Simulation summary

Q: What does transition-state theory on r2SCAN+rVV10 give for the reaction Ru(chd)(CO)3 → RuC9H8O3(NH2)* (in which the surface's Si-N bond parts, with what it took from the surface in brackets; Ru(chd)(CO)3 = tricarbonyl(1,3-cyclohexadiene)ruthenium) at a full inhibitor layer of acetylacetone (enol) (bound by Hacac + NH2* → C5H7O2* + NH3; 3.4 per nm²) on non-crystalline Si3N4 with 4.3 surface NH2 and 4.3 surface NH per square nanometer (1.16 nm² cell, gas at 10 Pa) (remark: not checked against measurements; from a constrained structure, not a true saddle; its edge-sharing tetrahedra may be unusually reactive; one patch of a glass that a learned potential made; the final products' energy is unknown; the slab has a lower form; with estimated vibrations)?
A: The log10 of net reaction events per site per second at 150 °C, disregarding competing reactions is -49.9, the log10 of net reaction events per site per second at 250 °C, disregarding competing reactions is -40.9 and the log10 of net reaction events per site per second at 350 °C, disregarding competing reactions is -34.8.

Task: estimate the transition-state theory on optB88-vdW//r2SCAN+rVV10 result for the reaction MoCl5 → MoCl4* + Cl* at a full inhibitor layer of ethanol (bound by EtOH → C2H5O* + ½ H2; 6.7 per nm²) on bare TiN(100) (1.78 nm² cell, gas at 10 Pa) (remark: not checked against measurements; a product has no bond to the surface, and might desorb; an unconfirmed saddle; each molecule is taken to wait as the bound ion; the adsorbed precursor is ionized, so this holds only at about one per cell; the product can fall back, so it assumes a further step that takes 1 s; with estimated vibrations).
Answer: log10 of net reaction events per site per second at 250 °C, disregarding competing reactions -2.8, log10 of net reaction events per site per second at 400 °C, disregarding competing reactions -5.2 and log10 of net reaction events per site per second at 550 °C, disregarding competing reactions -7.0